Within r²SCAN+rVV10, the reaction HfCl4 → HfCl3* + Cl* at a full inhibitor layer of bis(dimethylamino)dimethylsilane (bound by SiMe2(NMe2)2 → SiC4H12N* + C2H6N*; 1.3 per nm²), less one molecule per cell, on pristine W(110) (surface cell area 1.48 nm²) is found to have a d(Hf–Cl) of the reacting pair at the TS of 2.83 angstrom, a d(Hf–W) of the reacting pair at the TS of 2.90 angstrom and a d(Cl–W) of the reacting pair at the TS of 2.55 angstrom.